Calculations on orthorhombic Li4La3Ge4 (Immm, orthorhombic) (r2SCAN structure, axes a < b < c) with LAK + Boltzmann transport with a constant relaxation time (remark: the same calculation in r2SCAN missed its lab check on Hall coefficients for a constant mean free path; so anisotropic that a polycrystal's value can lie far from the mean) yield a low-field ordinary Hall constant at 295 K for a field applied along the a direction (positive if hole-like) of -4.76 ×10⁻¹⁰ m³/C, an ordinary Hall effect (OHE) coefficient in a weak b-axis magnetic field at 295 K (negative for electrons) of 7.17 ×10⁻¹⁰ m³/C, an ordinary Hall resistivity per unit field ρH/B at 295 K for weak B along c (negative for electron-like conduction) of 16.7 ×10⁻¹⁰ m³/C and a directional mean of the ordinary Hall coefficient for ωcτ ≪ 1 at 295 K (RH < 0 for electrons) of 6.37 ×10⁻¹⁰ m³/C.